Compound, Symmetry, Functional, Result
NbZr, Fd-3m, HSE06, density of states within about 0.2 eV of the Fermi energy 1.328 states/eV per atom; mean Fermi speed 4.917 10⁵ m/s
Ga3As3Te4Se2, P-1, HSE06, volume 24.8 Å^3/atom